We ran LDA on AuKSe2 (P4/mbm) (-3% biaxial strain in the (100) plane, other dimensions held) and found that its energy difference ΔE with respect to the unstrained lattice is 13.75 meV atom⁻¹ and its avg. in-plane stress (+ = tension) is -3.007 GPa.
We ran PBEsol on Na2GeN2 (I4/mmm) (+1.5% biaxial strain in the (100) plane, other dimensions held) and found that its energy difference ΔE with respect to the unstrained lattice is 2.737 meV atom⁻¹ and its avg. in-plane stress (+ = tension) is 1.735 GPa.